According to r²SCAN, orthorhombic Ga3In2P5 [Imm2] has a volume of 22.3 Å³ per atom.
At the HSE level, Nb(In) in tetragonal In [I4/mmm] (1/32 substitution) (remark: doubtful: it includes the strain energy of another functional's geometry) shows a substitution energy of 1.29 eV.